Simulation summary

- MoSSe (P6̄m2, no. 187), (0001) in-plane biaxial strain of -1%: PBE+D3(BJ) volume per atom 18.1 Å3/atom